compound; space group; system; method; result
MgLaAg2; P63/mmc; (10-10) surface, 8.3 Å thick; r²SCAN; "mean distance to the nearest neighbour 2.904 Å; distance between the film's outermost nuclei 6.552 Å; shortest distance between two atoms 2.791 Å"
MnFe2Co3; Cmmm; (100) surface, 8.3 Å thick; r²SCAN; "mean distance to the nearest neighbour 2.392 Å; distance between the film's outermost nuclei 7.800 Å; shortest distance between two atoms 2.335 Å"
PtGeTe; P213; (001) surface, 9.4 Å thick; r²SCAN; "mean distance to the nearest neighbour 2.501 Å; distance between the film's outermost nuclei 7.970 Å; shortest distance between two atoms 2.382 Å"
TiGeO4; C2/m; (110) surface, 7.0 Å thick; HSE06; "mean distance to the nearest neighbour 1.823 Å; distance between the film's outermost nuclei 5.846 Å; shortest distance between two atoms 1.774 Å"
Cu2SiSe4; I-42m; (101) surface, 18.9 Å film; r²SCAN; "mean distance to the nearest neighbour 2.302 Å; distance between the film's outermost nuclei 18.10 Å; shortest distance between two atoms 2.249 Å"
lanthanum diselenide; P21/c; (001) surface, 16.8 Å thick; r²SCAN; "mean distance to the nearest neighbour 2.784 Å; distance between the film's outermost nuclei 15.23 Å; shortest distance between two atoms 2.468 Å"
Cs2TlVSe4; I-42m; (100) surface, 4.2 Å thick; HSE06; "mean distance to the nearest neighbour 2.744 Å; distance between the film's outermost nuclei 2.439 Å; shortest distance between two atoms 2.283 Å"
chromia; -; (010) thin film, thickness ≈ 8 Å, Mn substituted for the outermost Cr; PBEsol; "mean distance to the nearest neighbour 1.944 Å; height between the outermost atoms 6.424 Å; distance from a replaced site to the nearest atom of the rest of the film 1.888 Å"
ScNbSi; I4/mmm; (100) surface, 5.7 Å thick; r²SCAN; "mean distance to the nearest neighbour 2.715 Å; distance between the film's outermost nuclei 4.090 Å; shortest distance between two atoms 2.668 Å"
La2NSeF; C2/m; (110) surface, 15.1 Å thick; HSE06; "mean distance to the nearest neighbour 2.452 Å; distance between the film's outermost nuclei 14.47 Å; shortest distance between two atoms 2.091 Å"
Co4NiCu2; R-3m; (11-20) surface, 4.9 Å thick; PBEsol; "mean distance to the nearest neighbour 2.368 Å; distance between the film's outermost nuclei 3.660 Å; shortest distance between two atoms 2.332 Å"
K4CdBi2; R-3m; (11-20) surface, 6.1 Å thick; HSE06; "mean distance to the nearest neighbour 3.180 Å; distance between the film's outermost nuclei 3.323 Å; shortest distance between two atoms 2.739 Å"
ScIn3GaN5; R3m; (11-20) surface, 6.9 Å film; HSE06; "mean distance to the nearest neighbour 2.011 Å; distance between the film's outermost nuclei 5.431 Å; shortest distance between two atoms 1.853 Å"
WPt5; R32; (10-10) surface, 4.2 Å thick; PBEsol; "mean distance to the nearest neighbour 2.492 Å; distance between the film's outermost nuclei 3.055 Å; shortest distance between two atoms 2.397 Å"
Ta5Co; Cmmm; (010) surface, 6.6 Å thick; r²SCAN; "mean distance to the nearest neighbour 2.654 Å; distance between the film's outermost nuclei 4.445 Å; shortest distance between two atoms 2.553 Å"
Cs2TaI6; Fm-3m; (111) surface, 19.7 Å thick; r²SCAN; "mean distance to the nearest neighbour 3.076 Å; distance between the film's outermost nuclei 16.66 Å; shortest distance between two atoms 2.793 Å"